First-principles data

We ran PBEsol on SbFeO3 (R3m) (remark: not the ground state) and found that its crystal density is 6.230 g cm⁻³, its average nearest-neighbour interatomic distance is 1.955 Å, its lattice parameter a is 5.471 Å, its cell parameter along the c axis is 6.960 Å and its average of the 3 shortest interatomic distances from the Sb site is 2.086 Å.
When Cl3F3Sc2 (P-6m2) is calculated with BLYP (remark: doubtful), the harmonic mean of the directional hole effective masses is 2.216 mₑ.